Calculated properties

| Compound | Space group | Case | Method | Remark | Net p spin on the atom (in its PAW sphere) [electrons] |
|---|---|---|---|---|---|
| InGaZnO<sub>4</sub> | P2/m | N–Sn defect pair (NO–SnGa), Ga and Zn ordered in rows, charge +1, spin 1/2, on the O site with 2 Ga and 2 Zn at a mean 2.03 Å, about C1 symmetry, nucleus: O with 2 Ga at 1.88 to 2.23 Å and 2 Zn at 1.95 to 1.99 Å, 2.72 Å from the atom with the most spin | HSE06 | - | 0.041 |
| α-quartz SiO2 | P3221 | C on Si's site next to Ga on Si's site, charge 0, spin 1/2, about C1 symmetry, nucleus: O with 1 Si at 1.66 Å, with the most spin | HSE06 | - | 0.720 |
| beta-Si<sub>3</sub>N<sub>4</sub> | - | substitutional Y impurity at the Si site (YSi), charge +1, spin 1, about Cs symmetry, nucleus: N with 2 Si at 1.68 Å and 1 Y at 2.20 Å, 3.0 Å from the atom with the most spin | HSE06 | - | 0.021 |
| monoclinic HfO<sub>2</sub> | - | substitutional P impurity at the O site (PO), charge +2, spin 1/2, on the O site with 3 Hf at a mean 2.08 Å, about C1 symmetry, nucleus: O with 1 P at 1.69 Å and 3 Hf at 2.20 to 2.26 Å, 1.69 Å from the atom with the most spin | HSE06 | this charge is never the stable one | 0.045 |